DFT (r2SCAN) predicts that polar orthorhombic (Pca21) HfO₂ with Sn on 6.25% of the cation sites ((001) layer under equibiaxial strain of +2%, one Hf₃₀Sn₂O₆₄ special quasi-random cell, domain-wall-free switching with interchange of spacer and polar sublayers) (remark: the same calculation in r2SCAN+rVV10 missed its lab check; real films switch at far lower fields) has an intrinsic coercive field from the path's steepest slope (forward) of 34.2 MV/cm and an intrinsic coercive field from the path's steepest slope (backward) of 27.3 MV/cm.
DFT (PBEsol) gives wurtzite Al₀.₇₅Sc₀.₂₅N with 4.17% Ca and 4.17% Hf on the cation sublattice (zero stress, one Al₃₂Sc₁₂Hf₂Ca₂N₄₈ SQS supercell, coherent switching path through the planar layered-hexagonal structure) (remark: the same calculation in r2SCAN+rVV10 missed its lab check; real films switch at far lower fields) an intrinsic coercive field from the path's steepest slope (forward) of 10.8 MV/cm and an intrinsic coercive field from the path's steepest slope (backward) of 9.1 MV/cm.
DFT (r2SCAN) gives wurtzite AlN with Zn on 8.33% of the cation sites and Hf on 8.33% of the cation sites ((0001) film at -3% biaxial strain, one quasi-random Al40Zn4Hf4N48 cell, uniform polarization reversal through the layered hexagonal structure) (remark: the same calculation in r2SCAN+rVV10 missed its lab check; real films switch at far lower fields) an intrinsic coercive field from the path's steepest slope (forward) of 47.9 MV/cm and an intrinsic coercive field from the path's steepest slope (backward) of 46.8 MV/cm.
r2SCAN+rVV10 predicts that polar orthorhombic (Pca21) Hf0.5Zr0.5O2 with Zn on 3.12% of the cation sites and compensating vacancies on 1.56% of the O sites ((111) film at 0% biaxial strain, one quasi-random Zr16Hf15ZnO63 cell, uniform polarization reversal with oxygen crossing the cation planes, through Pbcm) (remark: this method missed its lab check; real films switch at far lower fields) has an intrinsic coercive field from the path's steepest slope (forward) of 15.6 MV/cm and an intrinsic coercive field from the path's steepest slope (backward) of 15.3 MV/cm.
r2SCAN+rVV10 gives wurtzite AlN with 4.17% Ca and 4.17% Sn on the cation sublattice (zero stress, one Al₄₄Ca₂Sn₂N₄₈ SQS supercell, coherent switching path through the planar layered-hexagonal structure) (remark: this method missed its lab check; real films switch at far lower fields) an intrinsic coercive field from the path's steepest slope (forward) of 30.2 MV/cm and an intrinsic coercive field from the path's steepest slope (backward) of 30.6 MV/cm.
r2SCAN+rVV10 gives HfO₂ (polar orthorhombic, No. 29) doped with Sr and W on 3.12% and 3.12% of the cation sites respectively (zero external stress, single Hf₃₀SrWO₆₄ SQS cell, concerted ferroelectric switching via tetragonal geometry) (remark: this method missed its lab check; probably an upper bound; the tetragonal structure is distorted; real films switch at far lower fields) an intrinsic coercive field from the path's steepest slope (forward) of 13.0 MV/cm and an intrinsic coercive field from the path's steepest slope (backward) of 15.2 MV/cm.
r2SCAN+rVV10 gives wurtzite GaN with Lu on 33.3% of the cation sites ((0001) film at +1% biaxial strain, one quasi-random Ga32Lu16N48 cell, uniform polarization reversal through the layered hexagonal structure) (remark: this method missed its lab check; real films switch at far lower fields) an intrinsic coercive field from the path's steepest slope (forward) of 25.0 MV/cm and an intrinsic coercive field from the path's steepest slope (backward) of 25.0 MV/cm.
DFT (r2SCAN) gives Pca2₁ Hf₀.₂₅Zr₀.₇₅O₂ with 12.5% La on cation sites, compensated by vacancies on 3.12% of O sites (σ = 0, Zr₂₁Hf₇La₄O₆₂ SQS (one configuration), homogeneous P reversal through Pbcm, O anions traversing the metal planes) (remark: the same calculation in r2SCAN+rVV10 missed its lab check; the polar phase is strongly distorted; includes an atom's hop to another site; real films switch at far lower fields) an intrinsic coercive field from the path's steepest slope (forward) of 15.2 MV/cm and an intrinsic coercive field from the path's steepest slope (backward) of 16.3 MV/cm.